{"compound": "MgIrAgIn", "space_group": "F-43m", "system": "neutral Ag-on-Ir antisite, 32-atom cell, from the pure elements", "method": "HSE", "remark": "doubtful: it includes the strain energy of another functional's geometry", "defect formation energy [eV]": 0.31}
{"compound": "Hf3Ru4Al", "space_group": "R-3m", "system": "neutral Ru vacancy (14-fold site), 32-atom cell, from the pure elements", "method": "GGA-PBEsol", "defect formation energy [eV]": 2.51}
{"compound": "Zr6RhAs2", "space_group": "P31m", "system": "neutral N interstitial defect, 27-atom supercell, elemental reference states", "method": "PET-OMat-S (machine-learned potential)", "remark": "doubtful", "defect formation energy [eV]": -1.56}
{"compound": "HfTaNb6", "space_group": "Amm2", "system": "neutral Nb vacancy (site 4 of 4), 32-atom cell, from the pure elements", "method": "GGA-PBEsol", "defect formation energy [eV]": 2.56}